Calculated properties

AM05 gives CsRb3Au4 (space group P4/mmm) a bulk modulus B of 11 GPa. PET-OMAD-S (machine-learned potential) predicts that ZnCdMgTe3 (space group #186) has a bulk modulus B of 40 GPa. LDA gives Ca4PSbO (space group #107) a bulk modulus B of 61 GPa. PBE predicts that Nb3TaAsP3 (space group #25) has a bulk modulus B of 185 GPa. PET-MAD-S 1.6 (machine-learned potential) gives Ti2SiGe (space group #12) a bulk modulus B of 124 GPa. PBE+D3(BJ) predicts that W3S4Se2 (space group #8) has a bulk modulus B of 62 GPa. MACE-MPA-0 (machine-learned potential) gives NbTaCS (space group #44) a bulk modulus B of 190 GPa. SevenNet-0 (machine-learned potential) predicts that Ti2Ni3MnO8 (space group #166) has a bulk modulus B of 149 GPa. LDA gives CrVF6 (space group #148) a bulk modulus B of 66 GPa. PBEsol gives ZnMg3Si4O12 (space group #5) a bulk modulus B of 102 GPa. PBEsol gives ferroelectric LiNbO3 (space group R3c) a bulk modulus B of 116 GPa. In the lab, it shows a bulk modulus of 112 GPa. PET-OMat-S (machine-learned potential) gives V3Al3C4O4 (space group #6) a bulk modulus B of 88 GPa.